{"compound": "FeO3Sb", "space_group": "R3m, no. 160", "method": "DFT (PBEsol)", "remark": "not the ground state", "magnetic moment per atom [μB per atom]": 0.7}
{"compound": "tantalum chromium carbide (TaCrC2)", "space_group": "R-3m, no. 166", "method": "DFT (PBEsol)", "magnetic moment per atom [μB per atom]": 0.4}
{"compound": "CuO6Sr2Te", "space_group": "I4/mmm, no. 139", "system": "fixed Ba2CuTeO6 cell", "method": "r2SCAN+rVV10", "magnetic moment per atom [μB per atom]": 0.1}
{"compound": "Y2NiCoO6", "space_group": "P-6m2", "method": "DFT (PBEsol)", "remark": "not the ground state", "magnetic moment per atom [μB per atom]": 0.2}
{"compound": "Rb2NiGe2O6", "space_group": "C2221", "method": "r2SCAN meta-GGA", "magnetic moment per atom [μB per atom]": 0.2}
{"compound": "Co-Ni-Al compound CoNiAl2", "space_group": "Pm, no. 6", "method": "DFT (PBE)", "magnetic moment per atom [μB per atom]": 0.1}
{"compound": "rhombohedral BiFeO3", "space_group": "R3c", "system": "at 3 GPa", "experimental value": "BiFeO3 (perovskite): saturation moment per atom 0.01 μB (in a saturating field, 5 K, weak ferromagnetism of canted antiferromagnet, epitaxial film, SQUID magnetometry)", "method": "PBEsol+U", "magnetic moment per atom [μB per atom]": 0.0}
{"compound": "Fe2ILiO6", "space_group": "P-31m, no. 162", "method": "r2SCAN meta-GGA", "magnetic moment per atom [μB per atom]": 0.0}
{"compound": "chromium tantalum nitride (CrTaN2)", "space_group": "R-3m, no. 166", "method": "DFT-LDA", "magnetic moment per atom [μB per atom]": 0.4}
{"compound": "vanadium niobium oxide (VNbO4)", "space_group": "Cmmm, no. 65", "method": "r2SCAN meta-GGA", "magnetic moment per atom [μB per atom]": 0.3}
{"compound": "Fe-Co-Pt compound Fe2Co3Pt", "space_group": "Cmmm, no. 65", "system": "-0.8% (100) biaxial strain", "method": "DFT (PBEsol)", "magnetic moment per atom [μB per atom]": 1.8}
{"compound": "cobalt zinc oxide (CoZnO2)", "space_group": "P3m1, no. 156", "method": "PW91", "remark": "not the ground state", "magnetic moment per atom [μB per atom]": 0.8}
{"compound": "sodium manganese cobalt oxide (Na2MnCoO3)", "space_group": "P212121, no. 19", "method": "PBE+U", "magnetic moment per atom [μB per atom]": 0.0}
{"compound": "Ti-Rh-Ni compound TiRhNi2", "space_group": "P63/mmc, no. 194", "method": "DFT (PBE)", "magnetic moment per atom [μB per atom]": 0.0}
{"compound": "KCrH3", "space_group": "Pm-3m", "method": "LDA (VWN)", "magnetic moment per atom [μB per atom]": 0.8}
{"compound": "O6SbSn2V", "space_group": "Pmm2, no. 25", "method": "HSE06 hybrid DFT", "magnetic moment per atom [μB per atom]": 0.1}